Relaxed structures from a DFT study of interstitial Cu at the Al core of the 30° Shockley partial in AlAs (F-43m)

They can include metastable forms and reference structures, such as a clean host or a free molecule. Learned potentials proposed many of the starting structures, and made any amorphous part.

The defect in the perfect supercell (Al288As288Cu, charge -1), relaxed in r2SCAN:
577
Lattice="20.8685 -19.675 0 20.8685 19.675 0 0 0 16.0646" pbc="T T T"
As 20.868 -17.215 0.001
Al 23.187 -16.395 0
As 16.23 -13.936 0.001
As 23.186 -13.936 -0.001
Al 18.549 -13.117 0
Al 25.504 -13.117 -0.001
As 11.594 -10.657 0.002
As 18.549 -10.658 -0.001
Al 13.912 -9.838 0.001
Al 20.867 -9.838 -0.001
As 13.912 -7.379 0
Al 9.277 -6.558 0.002
Al 16.23 -6.559 -0.001
Al 30.132 -6.552 -0.001
As 9.276 -4.099 0.001
As 16.231 -4.1 -0.001
As 30.138 -4.096 -0.001
As 37.099 -4.087 0.001
Al 4.641 -3.278 0.002
Al 11.594 -3.28 0
Al 25.503 -3.278 -0.001
Al 32.452 -3.272 0.001
As 4.638 -0.819 0.001
As 11.593 -0.82 -0.001
As 25.504 -0.819 -0.001
As 32.46 -0.817 0.002
As 39.419 -0.817 0.003
Al 0.002 0.002 0.003
Al 6.957 -0.001 0
Al 13.912 -0.004 -0.001
Al 20.869 -0.002 -0.001
Al 27.822 0.001 0.001
Al 34.779 0.003 0.004
As 6.955 2.459 -0.001
As 13.912 2.458 -0.002
As 20.869 2.458 -0.001
As 27.824 2.46 0.001
As 34.78 2.46 0.002
Al 9.274 3.277 -0.001
Al 16.232 3.269 0
Al 23.188 3.277 0
Al 30.142 3.28 0.002
Al 37.099 3.28 0.002
As 16.237 5.735 0.007
As 23.189 5.737 0.002
As 30.143 5.739 0.002
Al 11.589 6.551 0.004
Al 18.559 6.55 0
Al 25.509 6.558 0.002
Al 32.462 6.559 0.002
As 18.558 9.013 0.012
As 25.508 9.017 0.003
Al 13.894 9.812 0.03
Al 20.881 9.832 0.003
Al 27.827 9.838 0.002
As 13.896 12.31 0.025
As 20.879 12.292 0.014
As 27.826 12.297 0.002
Al 16.251 13.142 0.033
Al 23.201 13.119 0.005
As 23.19 15.577 0.003
Al 18.555 16.402 0.009
Al 19.709 -16.395 2.01
As 19.708 -13.936 2.008
As 26.663 -13.937 2.006
Al 15.071 -13.116 2.01
Al 22.026 -13.116 2.007
As 15.071 -10.658 2.009
As 22.026 -10.657 2.006
As 28.98 -10.658 2.006
Al 10.435 -9.837 2.01
Al 17.389 -9.838 2.008
Al 24.343 -9.837 2.006
As 10.435 -7.378 2.009
As 17.389 -7.378 2.007
As 24.344 -7.378 2.005
As 31.291 -7.382 2.005
Al 12.754 -6.559 2.008
Al 19.707 -6.559 2.006
Al 26.659 -6.556 2.006
As 5.798 -4.099 2.01
As 12.753 -4.099 2.008
As 19.708 -4.099 2.006
As 26.662 -4.098 2.006
As 33.621 -4.086 2.008
Al 8.117 -3.28 2.009
Al 15.071 -3.281 2.007
Al 22.026 -3.28 2.006
Al 28.978 -3.276 2.009
Al 35.943 -3.271 2.017
As 1.16 -0.819 2.01
As 8.116 -0.82 2.008
As 15.072 -0.821 2.007
As 22.027 -0.82 2.007
As 28.982 -0.818 2.009
As 35.94 -0.816 2.011
Al 3.479 0.001 2.009
Al 10.434 -0.002 2.008
Al 17.39 -0.003 2.007
Al 24.345 0 2.008
Al 31.299 0.003 2.011
Al 38.26 0.003 2.012
As 3.478 2.46 2.008
As 10.433 2.458 2.007
As 17.392 2.458 2.008
As 24.347 2.459 2.009
As 31.302 2.461 2.01
As 38.258 2.46 2.01
Al 5.796 3.279 2.008
Al 12.751 3.274 2.007
Al 19.711 3.276 2.008
Al 26.665 3.28 2.01
Al 33.62 3.281 2.011
As 12.751 5.736 2.008
As 19.712 5.737 2.01
As 26.666 5.739 2.01
As 33.621 5.739 2.01
Al 8.112 6.556 2.007
Al 15.068 6.551 2.013
Al 22.032 6.556 2.01
Al 28.985 6.559 2.01
As 15.08 9.014 2.016
As 22.032 9.016 2.012
As 28.985 9.018 2.01
Al 10.427 9.833 2.013
Al 17.397 9.834 2.017
Al 24.352 9.837 2.011
As 17.398 12.292 2.02
As 24.352 12.296 2.013
Al 19.717 13.123 2.018
Al 26.671 13.117 2.012
As 19.712 15.578 2.013
Al 22.033 16.399 2.012
Al 33.584 -6.531 2.066
As 20.868 -17.215 4.017
Al 23.187 -16.395 4.016
As 16.23 -13.936 4.017
As 23.186 -13.936 4.015
Al 18.549 -13.116 4.016
Al 25.504 -13.117 4.015
As 11.594 -10.657 4.018
As 18.549 -10.657 4.016
As 25.503 -10.657 4.014
Al 13.912 -9.838 4.017
Al 20.866 -9.838 4.015
Al 27.82 -9.837 4.014
As 13.912 -7.378 4.016
As 20.866 -7.378 4.014
As 27.82 -7.378 4.013
Al 9.277 -6.559 4.018
Al 16.23 -6.559 4.015
Al 23.184 -6.558 4.014
Al 30.135 -6.556 4.019
As 9.276 -4.099 4.017
As 16.231 -4.1 4.015
As 23.185 -4.099 4.014
As 30.14 -4.098 4.015
As 37.101 -4.097 4.02
Al 4.64 -3.279 4.018
Al 11.594 -3.28 4.016
Al 18.549 -3.28 4.014
Al 25.503 -3.278 4.015
Al 32.455 -3.272 4.022
As 4.638 -0.82 4.017
As 11.594 -0.82 4.015
As 18.549 -0.821 4.014
As 25.504 -0.819 4.015
As 32.46 -0.816 4.018
As 39.418 -0.818 4.019
Al 0.001 0.002 4.019
Al 6.957 0 4.017
Al 13.912 -0.003 4.015
Al 20.868 -0.002 4.015
Al 27.822 0.001 4.017
Al 34.779 0.003 4.02
As 6.955 2.459 4.015
As 13.912 2.458 4.014
As 20.869 2.458 4.016
As 27.824 2.46 4.017
As 34.78 2.46 4.018
Al 9.273 3.277 4.015
Al 16.23 3.275 4.016
Al 23.188 3.278 4.017
Al 30.142 3.28 4.018
Al 37.099 3.28 4.018
As 9.272 5.737 4.014
As 16.233 5.737 4.016
As 23.189 5.738 4.018
As 30.143 5.739 4.019
Al 11.59 6.554 4.017
Al 18.552 6.555 4.017
Al 25.508 6.558 4.018
Al 32.462 6.559 4.018
As 11.591 9.015 4.015
As 18.554 9.015 4.02
As 25.508 9.017 4.019
Al 13.907 9.831 4.02
Al 20.873 9.837 4.019
Al 27.827 9.838 4.019
As 13.918 12.292 4.021
As 20.872 12.296 4.021
As 27.827 12.297 4.019
Al 16.235 13.123 4.024
Al 23.192 13.118 4.02
As 23.189 15.576 4.019
Al 18.553 16.4 4.021
Al 19.709 -16.395 6.025
As 19.708 -13.936 6.024
As 26.663 -13.937 6.022
Al 15.071 -13.116 6.026
Al 22.026 -13.117 6.023
As 15.071 -10.657 6.025
As 22.026 -10.658 6.022
As 28.981 -10.658 6.021
Al 10.435 -9.837 6.026
Al 17.389 -9.838 6.024
Al 24.343 -9.837 6.022
Al 31.295 -9.838 6.021
As 10.435 -7.378 6.026
As 17.39 -7.379 6.023
As 24.343 -7.378 6.021
As 31.3 -7.379 6.022
Al 12.754 -6.559 6.025
Al 19.707 -6.559 6.022
Al 26.658 -6.557 6.021
Al 33.613 -6.552 6.023
As 5.798 -4.099 6.026
As 12.753 -4.1 6.024
As 19.708 -4.099 6.022
As 26.663 -4.098 6.022
As 33.621 -4.097 6.024
Al 8.117 -3.28 6.025
Al 15.071 -3.281 6.023
Al 22.026 -3.28 6.022
Al 28.978 -3.276 6.023
Al 35.938 -3.274 6.026
As 1.16 -0.819 6.026
As 8.116 -0.82 6.024
As 15.072 -0.821 6.023
As 22.027 -0.82 6.023
As 28.982 -0.819 6.024
As 35.94 -0.818 6.027
Al 3.479 0.001 6.025
Al 10.434 -0.002 6.023
Al 17.39 -0.002 6.023
Al 24.345 0 6.024
Al 31.299 0.004 6.026
Al 38.259 0.003 6.027
As 3.477 2.459 6.024
As 10.433 2.458 6.022
As 17.391 2.458 6.022
As 24.347 2.459 6.024
As 31.302 2.461 6.026
As 38.258 2.46 6.026
Al 5.796 3.279 6.023
Al 12.751 3.275 6.022
Al 19.71 3.277 6.024
Al 26.665 3.28 6.025
Al 33.62 3.281 6.027
As 12.752 5.736 6.022
As 19.711 5.737 6.024
As 26.666 5.738 6.026
As 33.621 5.739 6.026
Al 8.112 6.557 6.022
Al 15.069 6.554 6.023
Al 22.03 6.557 6.025
Al 28.985 6.559 6.027
As 15.073 9.015 6.023
As 22.03 9.017 6.026
As 28.985 9.018 6.027
Al 17.391 9.837 6.026
Al 24.35 9.838 6.027
As 17.393 12.296 6.026
As 24.349 12.297 6.027
Al 19.713 13.119 6.027
Al 26.668 13.117 6.026
As 19.711 15.577 6.027
Al 22.031 16.397 6.026
As 20.868 -17.215 8.033
Al 23.186 -16.396 8.032
As 16.23 -13.936 8.034
As 23.186 -13.937 8.031
Al 18.549 -13.117 8.033
Al 25.503 -13.117 8.03
As 11.594 -10.657 8.034
As 18.549 -10.658 8.032
As 25.503 -10.658 8.029
Al 13.912 -9.838 8.033
Al 20.867 -9.838 8.031
Al 27.819 -9.838 8.028
As 13.912 -7.379 8.033
As 20.867 -7.378 8.03
As 27.818 -7.378 8.028
Al 9.276 -6.558 8.034
Al 16.231 -6.559 8.031
Al 23.184 -6.559 8.03
Al 30.132 -6.555 8.024
As 9.275 -4.099 8.033
As 16.231 -4.1 8.031
As 23.185 -4.099 8.03
As 30.14 -4.098 8.031
As 37.101 -4.096 8.033
Al 4.64 -3.279 8.034
Al 11.594 -3.28 8.032
Al 18.549 -3.281 8.03
Al 25.503 -3.278 8.03
Al 32.456 -3.273 8.027
As 4.638 -0.82 8.033
As 11.593 -0.821 8.031
As 18.55 -0.821 8.03
As 25.504 -0.82 8.031
As 32.46 -0.817 8.034
As 39.419 -0.818 8.034
Al 0.001 0.002 8.034
Al 6.956 -0.001 8.032
Al 13.912 -0.003 8.031
Al 20.868 -0.002 8.031
Al 27.822 0.001 8.032
Al 34.779 0.002 8.034
As 6.955 2.459 8.031
As 13.912 2.457 8.03
As 20.869 2.458 8.031
As 27.824 2.46 8.033
As 34.78 2.46 8.034
Al 9.273 3.277 8.03
Al 16.23 3.275 8.03
Al 23.188 3.278 8.032
Al 30.142 3.28 8.034
Al 37.099 3.28 8.034
As 9.272 5.737 8.029
As 16.232 5.736 8.029
As 23.188 5.738 8.033
As 30.143 5.739 8.034
Al 11.589 6.554 8.027
Al 18.551 6.554 8.031
Al 25.508 6.558 8.034
Al 32.462 6.559 8.034
As 11.591 9.015 8.028
As 18.553 9.015 8.03
As 25.508 9.017 8.034
Al 13.906 9.832 8.026
Al 20.872 9.837 8.034
Al 27.826 9.837 8.034
As 13.918 12.294 8.024
As 20.871 12.296 8.034
As 27.826 12.297 8.034
Al 16.235 13.123 8.03
Al 23.191 13.117 8.034
As 23.189 15.576 8.034
Al 18.552 16.4 8.032
Al 19.709 -16.395 10.041
As 19.708 -13.937 10.041
As 26.663 -13.937 10.038
Al 15.071 -13.117 10.042
Al 22.026 -13.117 10.04
As 15.071 -10.658 10.041
As 22.026 -10.658 10.039
As 28.978 -10.659 10.037
Al 10.435 -9.838 10.042
Al 17.389 -9.838 10.04
Al 24.343 -9.838 10.037
As 10.435 -7.378 10.041
As 17.39 -7.379 10.04
As 24.343 -7.378 10.038
As 31.287 -7.382 10.037
Al 12.753 -6.559 10.041
Al 19.707 -6.559 10.039
Al 26.659 -6.556 10.037
Al 33.578 -6.532 9.976
As 5.798 -4.099 10.041
As 12.753 -4.1 10.04
As 19.708 -4.1 10.038
As 26.662 -4.098 10.038
As 33.62 -4.087 10.041
Al 8.117 -3.28 10.041
Al 15.071 -3.281 10.039
Al 22.026 -3.28 10.038
Al 28.977 -3.276 10.037
Al 35.942 -3.273 10.036
As 1.16 -0.819 10.042
As 8.115 -0.82 10.04
As 15.072 -0.821 10.039
As 22.027 -0.82 10.039
As 28.982 -0.818 10.041
As 35.94 -0.818 10.043
Al 3.479 0 10.041
Al 10.434 -0.002 10.039
Al 17.39 -0.004 10.038
Al 24.345 0 10.039
Al 31.299 0.003 10.041
Al 38.259 0.003 10.041
As 3.477 2.459 10.04
As 10.433 2.458 10.038
As 17.392 2.457 10.037
As 24.347 2.459 10.04
As 31.302 2.461 10.042
As 38.258 2.46 10.042
Al 5.795 3.278 10.039
Al 12.751 3.274 10.037
Al 19.71 3.275 10.039
Al 26.665 3.279 10.041
Al 33.62 3.28 10.042
As 12.75 5.735 10.035
As 19.712 5.736 10.039
As 26.666 5.738 10.042
As 33.621 5.739 10.042
Al 8.111 6.556 10.036
Al 15.066 6.551 10.033
Al 22.031 6.556 10.041
Al 28.985 6.559 10.042
As 15.078 9.013 10.03
As 22.031 9.016 10.041
As 28.985 9.018 10.042
Al 10.425 9.832 10.03
Al 17.395 9.834 10.034
Al 24.351 9.836 10.042
As 17.396 12.291 10.034
As 24.349 12.295 10.041
Al 19.714 13.122 10.037
Al 26.669 13.117 10.043
As 19.711 15.578 10.04
Al 22.032 16.398 10.042
As 20.868 -17.216 12.049
Al 23.187 -16.395 12.048
As 16.23 -13.937 12.05
As 23.186 -13.936 12.047
Al 18.549 -13.117 12.049
Al 25.503 -13.117 12.046
As 11.594 -10.657 12.05
As 18.549 -10.658 12.048
As 25.503 -10.658 12.046
Al 13.912 -9.838 12.049
Al 20.867 -9.838 12.047
Al 27.819 -9.837 12.044
As 13.912 -7.379 12.049
As 20.867 -7.379 12.046
As 27.819 -7.378 12.045
Al 9.277 -6.559 12.05
Al 16.23 -6.559 12.048
Al 23.184 -6.558 12.046
Al 30.131 -6.552 12.045
As 9.275 -4.099 12.049
As 16.231 -4.1 12.047
As 23.185 -4.099 12.046
As 30.138 -4.096 12.047
Al 4.641 -3.278 12.05
Al 11.594 -3.28 12.048
Al 18.549 -3.281 12.047
Al 25.502 -3.278 12.046
Al 32.452 -3.273 12.048
As 4.638 -0.819 12.049
As 11.593 -0.821 12.047
As 18.55 -0.821 12.046
As 25.504 -0.82 12.048
As 32.46 -0.817 12.05
Al 0.001 0.001 12.05
Al 6.957 0 12.048
Al 13.912 -0.004 12.047
Al 20.868 -0.002 12.047
Al 27.822 0.001 12.049
Al 34.779 0.003 12.05
As 6.955 2.459 12.047
As 13.912 2.458 12.046
As 20.869 2.458 12.047
As 27.824 2.46 12.049
Al 9.273 3.276 12.046
Al 16.232 3.268 12.045
Al 23.189 3.277 12.049
As 9.271 5.737 12.045
As 16.237 5.734 12.037
As 23.189 5.737 12.049
Al 11.588 6.551 12.04
Al 18.559 6.551 12.049
Al 25.508 6.557 12.05
As 11.579 9.014 12.046
As 18.556 9.014 12.039
Al 13.891 9.811 12.015
As 13.889 12.308 12.016
As 20.875 12.293 12.042
Al 16.246 13.139 12.022
Al 23.198 13.12 12.05
As 23.189 15.577 12.05
Al 18.555 16.401 12.045
As 37.098 -4.089 12.052
As 39.418 -0.818 12.05
As 34.78 2.46 12.05
Al 30.142 3.28 12.05
Al 37.099 3.28 12.05
As 30.143 5.739 12.051
Al 32.462 6.559 12.05
As 25.508 9.017 12.05
Al 20.879 9.832 12.05
Al 27.827 9.837 12.051
As 27.826 12.296 12.05
Cu 15.079 11.482 14.048
Al 19.709 -16.395 14.058
As 19.708 -13.937 14.057
As 26.663 -13.937 14.055
Al 15.071 -13.117 14.058
Al 22.026 -13.117 14.056
As 15.071 -10.658 14.057
As 22.026 -10.658 14.055
As 28.977 -10.659 14.053
Al 10.435 -9.838 14.058
Al 17.389 -9.838 14.056
Al 24.343 -9.837 14.054
Al 31.29 -9.841 14.053
As 10.435 -7.378 14.058
As 17.39 -7.379 14.055
As 24.343 -7.378 14.054
As 31.288 -7.383 14.054
Al 12.753 -6.559 14.057
Al 19.707 -6.559 14.055
Al 26.659 -6.557 14.054
Al 33.581 -6.532 14.055
As 5.798 -4.099 14.058
As 12.753 -4.1 14.056
As 19.708 -4.1 14.055
As 26.662 -4.098 14.055
As 33.621 -4.086 14.057
Al 8.117 -3.279 14.058
Al 15.071 -3.281 14.055
Al 22.026 -3.28 14.055
Al 28.977 -3.275 14.056
Al 35.939 -3.268 14.058
As 1.16 -0.817 14.059
As 8.115 -0.82 14.056
As 15.071 -0.821 14.055
As 22.027 -0.82 14.055
As 28.982 -0.818 14.057
As 35.939 -0.815 14.059
Al 3.481 0.001 14.058
Al 10.434 -0.003 14.055
Al 17.39 -0.004 14.055
Al 24.345 0 14.056
Al 31.299 0.003 14.058
Al 38.26 0.002 14.059
As 3.477 2.46 14.056
As 10.432 2.458 14.055
As 17.392 2.457 14.055
As 24.347 2.459 14.057
As 31.302 2.461 14.058
As 38.258 2.46 14.058
Al 5.796 3.278 14.055
Al 12.751 3.269 14.055
Al 19.711 3.274 14.056
Al 26.665 3.279 14.058
Al 33.62 3.28 14.059
As 12.742 5.735 14.054
As 19.714 5.735 14.056
As 26.666 5.738 14.058
As 33.621 5.739 14.058
Al 15.072 6.483 14.054
Al 8.112 6.556 14.054
Al 22.034 6.555 14.057
Al 28.985 6.559 14.059
As 15.071 8.984 14.055
As 22.033 9.015 14.058
As 28.985 9.018 14.059
Al 17.428 9.811 14.059
Al 24.353 9.837 14.059
As 17.429 12.308 14.06
As 24.35 12.297 14.059
Al 19.788 13.142 14.062
Al 26.67 13.117 14.059
As 19.71 15.587 14.059
Al 22.038 16.4 14.058
As 25.503 -10.657 16.062
Al 27.819 -9.838 16.063
As 20.867 -7.378 16.063
As 27.819 -7.378 16.062
Al 23.184 -6.558 16.062
As 23.185 -4.099 16.062
Al 18.549 -3.281 16.063
As 18.55 -0.821 16.063
As 9.272 5.738 16.062
As 11.581 9.014 16.061
